First-principles data

ordered ZnS₀.₇₅Se₀.₂₅ in Amm2, orthorhombic was studied in GGA-PBEsol, where its lowest optical phonon at the zone centre (negative if imaginary) equals 59.91 cm⁻¹, its mean lattice thermal conductivity at 300 K equals 19.28 W/(m K) and its mean lattice thermal conductivity at 300 K with a single isotope of each element equals 20.25 W/(m K).

Within GGA-PBEsol, LaTiBiO6 in P312 is found to have a shear modulus (Hill average) of 46.00 GPa, a Young's modulus (Hill average) of 123.3 GPa, an elastic constant C11 of 223.9 GPa, an elastic constant C12 of 126.3 GPa and an elastic constant C13 of 89.87 GPa.

Within r²SCAN, the rubidium silver fluoride RbAgF₂ in R3̄m, rhombohedral is found to have a volume of 25 Å³ per atom.

Within GFN1-xTB (tight binding), B₅N₂P₂As in I4̄m2, tetragonal (-2% uniaxial strain along [001]) is found to have an energy relative to the unstrained cell of 4.080 meV/atom and a uniaxial stress, positive in tension of -6.614 GPa.

Within r2SCAN+D3(BJ), NaMg2AlS4 in I-42m (-2.4% biaxial strain in the (100) plane) is found to have a static permittivity of 6.

ordered Hf₀.₅Zr₀.₅WV₂Ge₂ in I4mm, tetragonal was studied in HSE06, where its volume equals 15 Å³ per atom.

CdAlSbSe in R3m, rhombohedral (-2.4% biaxial strain in the (0001) plane) was studied in r²SCAN, where its energy relative to the unstrained cell equals 11.62 meV/atom and its mean in-plane stress, positive in tension equals -2.661 GPa.

Within GLLB-SC, the strontium magnesium selenide Sr₂MgSe₃ in P3̄m1, trigonal is found to have a theoretical band gap of 4.3 eV.

Within r2SCAN+rVV10, InGeCrF₆ in P3, trigonal (+0.75% uniaxial strain along [11-20]) (remark: doubtful) is found to have an energy relative to the unstrained cell of 0.141 meV/atom and a uniaxial stress, positive in tension of 0.389 GPa.

Within GW (G₀W₀@r2SCAN), ordered Cs₀.₅Rb₁.₅TlInTe₂ in Pm, monoclinic is found to have a theoretical band gap of 1.9 eV.

Within GAM, antiperovskite Sr₃NSb (-1% biaxial strain in the (001) plane) is found to have a volume of 29 Å³ per atom.

molybdenum monoarsenide in P6̄m2, hexagonal (on the lattice of MoP) was studied in GGA-PBEsol (remark: without LO-TO splitting), where its top optical phonon equals 372 cm⁻¹.